Compound, Symmetry, System, Method, Remark, Result
Zn2SnO4 (zinc tin oxide), "P4_122, #91", Pd-for-Sn substitution, DFT-HSE06, less sure for a partly filled d or f shell; a charge may not be stable; the carriers may be the host's own; the host's gap may be too narrow, transition level above valence band (+2/+1) 0.19 eV; transition level below conduction band (+2/+1) 3.12 eV
substitutional CO on the S site in freestanding single-layer 1T-SnS2, -, -, DFT-HSE06, the defect holds the carrier little better than the perfect sheet does; the same atoms are lower as another defect; a charge is only barely stable; such values missed their lab check, transition level above valence band (+2/+1) 0.26 eV; transition level below conduction band (+2/+1) 2.26 eV; transition level relative to the vacuum level (+2/+1) -7.18 eV